Compound & Space group & Method & Result \\
\hline
Ba1 Co1 O8 Se2 & R$\bar{3}$ & r2SCAN+U & net magnetization 0.21 T \\
Fe1 Sn2 & Fddd & r2SCAN meta-GGA & net magnetization 0.46 T; spin polarization P at the Fermi energy -1 % \\
Cu3 Mn3 O8 & P4$_{3}$2$_{1}$2 & r2SCAN+U & net magnetization 0.65 T \\
Ca2 H8 Pa1 & Immm & r2SCAN meta-GGA & net magnetization 0.10 T; spin polarization P at the Fermi energy 92 % \\
Ce4 Mo1 O10 & R$\bar{3}$m & r2SCAN+U & net magnetization 0.12 T \\
Mn1 Sb2 Y6 & P$\bar{6}$2m & r2SCAN+rVV10 & net magnetization 0.062 T; spin polarization P at the Fermi energy 23 % \\
Co4 Ge1 Mn4 Si3 & Pm & r2SCAN meta-GGA & net magnetization 1.26 T; spin polarization P at the Fermi energy 41 % \\
Cu1 Mn1 Pd2 & P4/mmm & r2SCAN meta-GGA & net magnetization 0.95 T; spin polarization P at the Fermi energy 0.0 % \\
Co1 Fe4 Rh1 Si2 & P$\bar{4}$m2 & r2SCAN meta-GGA & net magnetization 1.32 T; spin polarization P at the Fermi energy 8 % \\
K3 Rb1 Te6 U2 & C2/m & r2SCAN+rVV10 & net magnetization 0.10 T; spin polarization P at the Fermi energy 100 % \\
F6 Fe2 Na1 & P4$_{2}$nm & r2SCAN+U & net magnetization 0.10 T \\
Mn1 Ni2 O6 Sn1 & R3 & r2SCAN+U & net magnetization 0.34 T \\
F9 K5 Pu1 & Cmc2$_{1}$ & r2SCAN+U & net magnetization 0.18 T \\
Fe5 Mn1 Ta6 & Immm & r2SCAN meta-GGA & net magnetization 0.33 T; spin polarization P at the Fermi energy 67 % \\
K3U3GeS8 & R-3m & r2SCAN+rVV10 & net magnetization 0.20 T; spin polarization P at the Fermi energy 100 % \\
Ta1 V4 Zr1 & F$\bar{4}$3m & r2SCAN meta-GGA & net magnetization 0.23 T; spin polarization P at the Fermi energy -39 % \\
Ca1 O14 P4 V2 & P$\bar{1}$ & r2SCAN+U & net magnetization 0.18 T \\
hexagonal U$_{2}$N$_{3}$ & - & r2SCAN meta-GGA & net magnetization 0.51 T; spin polarization P at the Fermi energy 100 % \\
EuYAl6(BO3)8 & C2 & r2SCAN meta-GGA & net magnetization 0.19 T \\
F6 Fe1 & C2/c & r2SCAN+U+rVV10 & net magnetization 0.49 T \\
C$_{16}$H$_{20}$CoN$_{14}$S$_{2}$ & P$\bar{1}$ & r2SCAN+rVV10 & net magnetization 0.065 T \\
W4Co2C & Fd-3m & r2SCAN meta-GGA & net magnetization 0.24 T; spin polarization P at the Fermi energy 35 % \\
Fe1 Nb1 V1 & Imma & r2SCAN meta-GGA & net magnetization 0.42 T; spin polarization P at the Fermi energy 31 % \\
Ga1 La4 Ru1 & C2/c & r2SCAN meta-GGA & net magnetization 0.069 T; spin polarization P at the Fermi energy 10 % \\
Br6 Pu1 Sc1 Tl1 & P$\bar{3}$1c & r2SCAN+U & net magnetization 0.21 T \\
Mn5Ru6Ga & Cmmm & r2SCAN meta-GGA & net magnetization 1.08 T; spin polarization P at the Fermi energy 40 % \\
B6 Ba7 O18 Tl1 & R$\bar{3}$ & r2SCAN meta-GGA & net magnetization 0.024 T; spin polarization P at the Fermi energy -99 % \\
Co10 Mn4 Si5 V1 & R$\bar{3}$m & r2SCAN meta-GGA & net magnetization 1.22 T; spin polarization P at the Fermi energy 100 % \\
Fe7 Sn8 & P2/m & r2SCAN meta-GGA & net magnetization 0.71 T; spin polarization P at the Fermi energy -27 % \\
Cs3VF6 & P21/c & r2SCAN+U & net magnetization 0.11 T \\
Pd5Pt2Au2 & P-1 & r2SCAN meta-GGA & net magnetization 0.17 T; spin polarization P at the Fermi energy -42 % \\
Cr1 Fe5 Pt6 & Cmmm & r2SCAN meta-GGA & net magnetization 1.00 T; spin polarization P at the Fermi energy -56 % \\